3R-tungsten disulfide
functional: HSE06@PBE
calculated band gap: 1.37 eV
lab value: optical gap 2.07 eV (3R)

Sb2SSeI2 (Pmn21), +1.8% shear strain between [100] and [001]
functional: PBE+D3(BJ)
calculated band gap: 1.42 eV